DFT results

[vdW-DF3-opt2] CuPdTe4 [P2/m], substitutional selenium impurity at the tellurium site (next to 1 Cu and 2 Pd), sublattice concentration 1/32: mean density of states in a window of roughly ±0.4 eV centred on E_F = 0.528 states/eV per atom
[r²SCAN+rVV10] MgMnPd14 [P4/mmm], neutral palladium vacancy defect (site 4 of 5), 32-atom simulation cell: mean density of states in a window of roughly ±0.4 eV centred on E_F = 1.073 states/eV per atom, spin polarization near E_F = -7.91 %, maximum local spin moment = 4.277 μB
[HISS] TiAg3Zn12 [P4/mmm], neutral Zn vacancy (site 1 of 5), 32-atom cell: mean density of states in a window of roughly ±0.4 eV centred on E_F = 0.245 states/eV per atom
[HSE12s] Cu2RhSc [P4/mmm], neutral scandium vacancy defect, 32-atom simulation cell: mean density of states in a window of roughly ±0.4 eV centred on E_F = 0.186 states/eV per atom
[DFT (PBEsol)] Al11CaRh [P-1], neutral aluminum vacancy defect (next to 12 Al, 1 Ca and 1 Rh), 26-atom simulation cell: mean density of states in a window of roughly ±0.4 eV centred on E_F = 0.380 states/eV per atom
[r²SCAN+D3(BJ)+SOC] BaCaAu10 [Pmmm], neutral Au vacancy (site 1 of 5), 24-atom cell: mean density of states in a window of roughly ±0.4 eV centred on E_F = 0.334 states/eV per atom
[optPBE-vdW] SnTe2 [Pa-3], Se substituting for Te, 1 in 16 (remark: doubtful: the average over energy may be far from the value at the Fermi level itself, and can even change the other way): mean density of states in a window of roughly ±0.4 eV centred on E_F = 0.319 states/eV per atom
[DFT (PBEsol)] Sr4Cu3AgZn2 [Cm]: mean density of states in a window of roughly ±0.4 eV centred on E_F = 0.545 states/eV per atom, modulus of rigidity (Hill average) = 17.77 GPa, VRH Young's modulus = 46.12 GPa, maximum zone-centre vibrational frequency of the computational cell = 223.9 1/cm, energy of mixing ΔE_mix (reference states: Sr2Cu2Zn and Sr2Ag2Zn, both in space group Immm) = 0.270 meV per atom, ν_H = 0.298